Computed values

When Ce4AsS3 in I4/mmm is calculated with r2SCAN+rVV10, the shear elastic modulus is 48 GPa and the E is 120 GPa.
When tetragonal Y$_{2}$NiAl$_{4}$Ge$_{2}$ in I4/mmm is calculated with DFT (r2SCAN), the shear elastic modulus is 67 GPa and the E is 164 GPa.
When tetragonal Nb$_{2}$OF$_{5}$ in I4/mmm is calculated with DFT (r2SCAN), the shear elastic modulus is 39 GPa and the E is 106 GPa.
We ran DFT (r2SCAN) on cubic NiGaSn in F$\bar{4}$3m and found that its shear elastic modulus is 45 GPa and its E is 118 GPa.
We ran DFT (LDA) on L21 ScPd$_{2}$Al and found that its shear elastic modulus is 46 GPa and its E is 125 GPa.
When lautite (CuAsS) is calculated with DFT (PBEsol), the shear elastic modulus is 32 GPa and the E is 86 GPa.
We ran DFT (r2SCAN) on cubic AgIn$_{2}$ in Fm$\bar{3}$m and found that its shear elastic modulus is 17 GPa and its E is 47 GPa.
When orthorhombic PbAl$_{2}$S$_{4}$ in Cccm is calculated with DFT (r2SCAN), the shear elastic modulus is 23 GPa and the E is 58 GPa.
We ran DFT (r2SCAN) on monoclinic Ni$_{5}$P in C2/m and found that its shear elastic modulus is 72 GPa and its E is 194 GPa.
When cubic Sm$_{2}$Mn$_{2}$O$_{7}$ in Fd$\bar{3}$m is calculated with DFT (r2SCAN), the shear elastic modulus is 113 GPa and the E is 285 GPa.
When rhombohedral Ti$_{2}$AsTe$_{2}$ in R$\bar{3}$m is calculated with DFT (r2SCAN), the shear elastic modulus is 20 GPa and the E is 51 GPa.
We ran r2SCAN+rVV10 on RbYSe2 in R-3m and found that its shear elastic modulus is 26 GPa and its E is 64 GPa.